Calculated properties

| formula | space group | system | theory | remark | relaxation energy (charge 0, from the geometry of charge -1) [eV] | relaxation energy (charge -1, from the geometry of charge 0) [eV] |
|---|---|---|---|---|---|---|
| monoclinic HfO$_2$ | P2$_1$/c | vacancy–In defect pair ($\mathrm{V_{O}}$–$\mathrm{In_{Hf}}$), O site surrounded by 3 Hf atoms averaging 2.08 Å away, m$_{tot}$(q = 0) = 1 μB, m$_{tot}$(q = -1) = 0 μB | DD-r2SCAN | one charge is never the lowest (negative U); such values missed their lab check | 1.53 | 1.54 |